{"compound": "bare m-HfO2(-111) surface", "system": "surface Hf atom (bonded to 5 O, and to Cl of the adsorbate; 0.7 Å below the adsorbate-free surface's top heavy atom) beside the adsorbed product of the step SiCl3* → SiCl2* + Cl* (earlier: Si2Cl6 dissociates at its bond to SiCl3; SiCl3 = trichlorosilyl), coverage 0.76 per nm²", "method": "HSE06 ΔSCF on r2SCAN+rVV10 geometries", "remark": "its lab check passed, but had no case like this; its calibration, in a metal, may not carry over; the product may have lower forms; less sure for a transition metal in a compound", "Hf 4f7/2 binding energy (referenced to the vacuum level of the adsorbate-free surface, calibrated to one measured line) [eV]": 21.43}